Calculated properties

Hg2La (P6/mmm, no. 191), (0001) surface plane by r²SCAN => surface energy 0.88 J m⁻²
C3Mo2Th2 (C2/m, no. 12) by r²SCAN => E_f -0.38 eV atom⁻¹
S2Ta5 (I4/mmm, no. 139) by rev-vdW-DF2 => cell volume per atom 16.9 Å3/atom
TmZr2Sn (Cmcm) by r²SCAN => density 7.76 g/cm³, energy above the convex hull of competing phases -4 meV/atom, electronic DOS g(E_F) 0.38 per eV per atom
In3LiSb2Te2 (P-4m2, no. 115) by r2SCAN+rVV10 => density 5.25 g/cm³, energy above the convex hull of competing phases 6 meV/atom, E_coh 2.99 eV atom⁻¹
Ba2KO (Cmme, no. 67) by r2SCAN+rVV10 => highest magnetic moment on any atom 0.07 μB, volume magnetization μ_0M 0.00 T, magnitude of the spin polarization at the Fermi level 0.00 %
SrTa6O16 (Cm) by r2SCANh, of the electrons alone, at long wavelengths => birefringence δ 0.222, RI 2.149
NZnZr2 (P63/mmc, no. 194) by r²SCAN => cell volume per atom 16.3 Å3/atom
CoSc4Zn3 (Im-3m, no. 229) by r²SCAN => theoretical band gap 0.00 eV
disodium oxide (Fm-3m, no. 225) by r²SCAN => density 2.48 g/cm³, energy above the convex hull of competing phases -383 meV/atom, E_coh 3.02 eV atom⁻¹; vs experimental value: density 2.39 g/cm³ (298 K), cohesive energy 210.3 kcal/mol (experimental atomization energy per formula unit)
copper(I) tetracyanoborate (P-43m, no. 215) by HSE06 => E_f 0.24 eV atom⁻¹
Tb2V2O7 (Fd-3m) by r2SCAN+U => E_f -3.22 eV atom⁻¹
zirconium pyrovanadate (Pa-3, no. 205) by HSE06 => theoretical band gap 4.14 eV; vs experimental value: optical gap 2.05 eV (ceramic, 298 K, UV-vis absorption)
Dy3GaO6 (Cmc21, no. 36), wavelength: 213, thickness: 1200, diameter: 40, bias: 3, gap: HSE06, bands: semilocal, electron mobility: 50, hole mobility: 2 by a device simulation on DFT inputs (remark: with an input set by hand) => photodiode electron mobility μ_n 50.0 cm²/Vs, photodiode hole mobility μ_h 2.0 cm²/Vs
FeNiAl5 (Amm2), (001) surface, no spin by r²SCAN => surface energy 1.58 J m⁻²
TaNbS4 (Pm) by r2SCAN+rVV10 => highest magnetic moment on any atom 0.47 μB, volume magnetization μ_0M 0.00 T, ferromagnetic stabilization energy relative to the lowest competing magnetic order -34 meV per magnetic atom
Ti4Zn2N (Fd-3m) by r²SCAN => lowest principal value of ρ_e-ph at 300 K from r2SCAN with any correction for spin-orbit interaction 165.53 μΩ·cm
Gd2TiO5 (Pnma) by Boltzmann equation in the hybrid HSE06 (remark: without scattering by spins) => ratio of maximum to minimum directional lattice thermal conductivity at 300 K from the Boltzmann transport equation with HSE06 1.77, smallest eigenvalue of κ_lat (HSE06, phonon BTE, T = 300 K) 4.86 W m⁻¹ K⁻¹, κ_l,avg (HSE06, T = 300 K) 6.21 W m⁻¹ K⁻¹
Ac5O12Rh2 (C2/m, no. 12) by r²SCAN => density 8.06 g/cm³, energy above the convex hull of competing phases -15 meV/atom, E_coh 6.04 eV atom⁻¹
SeTa2 (P4/nmm, no. 129) by the bands' velocities (r2SCAN, with PBEsol's spin-orbit correction) => plasma energy ħω_p calculated with r2SCAN, including any SOC shift 2.14 eV
Ag2HgSe2SnTe2 (C2, no. 5), (010) surface plane by r2SCAN+rVV10 => surface energy 0.39 J m⁻²
Fe2Pd5 (C2/c, no. 15) by r²SCAN => magnetic moment per atom 1.18 μB/atom
Al2GeMgN4 (I-42m, no. 121) by derived from first-order quasi-harmonic phonons in HSE06 (with r2SCAN's k-mesh correction) => thermoelastic relaxation strength Δ_TE (HSE06, T = 300 K) 2.40 parts per thousand
NaAg3Al2 (P6/mmm), (11-20) surface by r²SCAN => surface energy 0.95 J m⁻²